Calculated properties

As2U (Pnma) / r2SCAN meta-GGA / electrons per atom (filled shells, U 6d) 2.7 / electrons per atom (filled shells, U 5f) 2.9 / band centre from the Fermi level (filled shells, U 5f) -0.78 eV / electrons per atom (filled shells, As 4s) 1.5 / band centre from the Fermi level (filled shells, As 4s) -10.55 eV / electrons per atom (filled shells, As 4p) 3.3
Bi2Rh2TiZr (Pm) / r2SCAN meta-GGA / electrons per atom (filled shells, Zr 4d) 3.0 / band centre from the valence band top (filled shells, Zr 4d) -2.16 eV / electrons per atom (filled shells, Ti 3d) 2.8 / band centre from the valence band top (filled shells, Ti 3d) -1.58 eV / electrons per atom (filled shells, Rh 4d) 8.4 / band centre from the valence band top (filled shells, Rh 4d) -2.73 eV
BiV5O10 (P1) / r²SCAN+U / electrons per atom (filled shells, O 2p) 4.9 / band centre from the valence band top (filled shells, O 2p) -4.68 eV
Cu2GaY2 (Immm) / r2SCAN meta-GGA / electrons per atom (filled shells, Ga 4p) 2.8 / band centre from the Fermi level (filled shells, Ga 4p) -2.34 eV
Co2Ni2Pt (C2/m) / r2SCAN meta-GGA / electrons per atom (filled shells, Co 3d) 7.7 / band centre from the Fermi level (filled shells, Co 3d) -2.88 eV / electrons per atom (filled shells, Ni 3d) 8.8 / band centre from the Fermi level (filled shells, Ni 3d) -2.27 eV / electrons per atom (filled shells, Pt 5d) 9.0 / band centre from the Fermi level (filled shells, Pt 5d) -4.16 eV
EuI3In (Cmcm) / r²SCAN+rVV10 / electrons per atom (filled shells, I 5p) 5.3 / band centre from the valence band top (filled shells, I 5p) -3.72 eV
ThSi2 (P6/mmm) / r2SCAN meta-GGA / electrons per atom (filled shells, Th 6d) 2.8 / band centre from the Fermi level (filled shells, Th 6d) -3.09 eV / electrons per atom (filled shells, Th 5f) 0.6 / band centre from the Fermi level (filled shells, Th 5f) -1.42 eV / electrons per atom (filled shells, Si 3p) 2.7 / band centre from the Fermi level (filled shells, Si 3p) -4.06 eV
Cs2OsBrCl5 (I4mm) / r²SCAN+rVV10 / electrons per atom (filled shells, Cl 3p) 5.5 / band centre from the valence band top (filled shells, Cl 3p) -3.32 eV
CsF8Hg2Rb (I-4) / r2SCAN meta-GGA / electrons per atom (filled shells, F 2p) 5.6 / band centre from the valence band top (filled shells, F 2p) -2.38 eV
AsAtO5 (Cc) / r2SCAN meta-GGA / electrons per atom (filled shells, As 4s) 0.5 / band centre from the valence band top (filled shells, As 4s) -9.09 eV / electrons per atom (filled shells, As 4p) 1.1 / band centre from the valence band top (filled shells, As 4p) -5.11 eV / electrons per atom (filled shells, At 6p) 1.9 / band centre from the valence band top (filled shells, At 6p) -5.59 eV
F3FeK2O4S (Pbcn) / r²SCAN+U / electrons per atom (filled shells, K 3p) 6.0 / band centre from the valence band top (filled shells, K 3p) -10.69 eV / electrons per atom (filled shells, Fe 3d) 5.5 / band centre from the valence band top (filled shells, Fe 3d) -5.70 eV / electrons per atom (filled shells, S 3p) 1.2 / band centre from the valence band top (filled shells, S 3p) -5.84 eV
GaRh2Sr2 (C2/c) / r2SCAN meta-GGA / electrons per atom (filled shells, Rh 4d) 8.7 / band centre from the Fermi level (filled shells, Rh 4d) -1.83 eV / electrons per atom (filled shells, Ga 4s) 1.4 / band centre from the Fermi level (filled shells, Ga 4s) -6.41 eV / electrons per atom (filled shells, Ga 4p) 2.3 / band centre from the Fermi level (filled shells, Ga 4p) -2.56 eV
CrTa12 (R-3m) / r2SCAN meta-GGA / electrons per atom (filled shells, Ta 5d) 4.0 / band centre from the Fermi level (filled shells, Ta 5d) -1.84 eV / electrons per atom (filled shells, Cr 3d) 5.2 / band centre from the Fermi level (filled shells, Cr 3d) -1.50 eV
Pr3Tl (Pm-3m) / r2SCAN meta-GGA / electrons per atom (filled shells, Pr 5d) 2.2 / band centre from the Fermi level (filled shells, Pr 5d) -1.06 eV / electrons per atom (filled shells, Tl 6s) 1.3 / band centre from the Fermi level (filled shells, Tl 6s) -6.50 eV / electrons per atom (filled shells, Tl 6p) 2.3 / band centre from the Fermi level (filled shells, Tl 6p) -1.31 eV
F3NaO8Pr2S2 (C2/c) / r2SCAN meta-GGA / electrons per atom (filled shells, Pr 5d) 1.0 / band centre from the valence band top (filled shells, Pr 5d) -3.67 eV / electrons per atom (filled shells, S 3p) 1.2 / band centre from the valence band top (filled shells, S 3p) -6.04 eV / electrons per atom (filled shells, O 2p) 4.9 / band centre from the valence band top (filled shells, O 2p) -2.69 eV
Ag3In2Y4 (C2/m) / r2SCAN meta-GGA / electrons per atom (filled shells, In 5p) 2.7 / band centre from the Fermi level (filled shells, In 5p) -2.01 eV